{"compound": "RuRhGa2", "space_group": "Fm-3m", "system": "spin-orbit: if heavy", "method": "anisotropic Eliashberg theory in r2SCAN", "superconducting temperature by anisotropic Eliashberg theory in r2SCAN, with any correction for spin-orbit coupling [K]": 0.0}
{"compound": "Tl3BSe2S", "space_group": "P21/m", "method": "HSE06", "calculated band gap [eV]": 1.22}
{"compound": "GaPSe2S2", "space_group": "P222", "method": "the Bethe-Salpeter equation for an X-ray absorption spectrum (on r2SCAN's bands)", "cross-section at the first peak of the S K edge by the Bethe-Salpeter equation [Mb]": 0.31}
{"compound": "(10-11)-oriented V3C surface", "space_group": "P6322", "method": "r²SCAN", "surface energy [J/m²]": 2.80}
{"compound": "FePd5", "space_group": "Cmmm", "method": "r²SCAN", "formation energy [eV per atom]": -0.14}
{"compound": "PbCrO(BO3)", "space_group": "Pnma", "method": "r2SCAN+U", "bulk modulus [GPa]": 87}
{"compound": "Ca8Mg", "space_group": "I4/mmm", "method": "r²SCAN", "volume [Å³ per atom]": 40.1}
{"compound": "Mg3Ag5", "space_group": "Cmmm", "method": "r²SCAN", "volume [Å³ per atom]": 17.7}
{"compound": "SrPd2P2", "space_group": "I4/mmm", "method": "r²SCAN", "logarithmic mean energy of the phonons that couple in r2SCAN [meV]": 12.4, "London penetration depth without defects in r2SCAN [nm]": 49, "coherence length without defects in r2SCAN [nm]": 536, "spread of the superconducting gap over the Fermi surface in r2SCAN [%]": 96, "product of λ and the phonons' mean square energy in r2SCAN [meV²]": 170}
{"compound": "CsIrP", "space_group": "P4/nmm", "method": "Ziman's formula (on r2SCAN's electron-phonon coupling, with PBEsol's spin-orbit correction)", "rise of the phonon-limited resistivity with temperature at 300 K in r2SCAN, with any correction for spin-orbit coupling [% per K]": 0.378}
{"compound": "Hg2ZnTe3", "space_group": "Cc", "method": "r²SCAN", "volume [Å³ per atom]": 32.9}
{"compound": "MoO(PO4)", "space_group": "P4/n", "method": "r2SCAN+U+rVV10", "formation energy [eV per atom]": -2.24}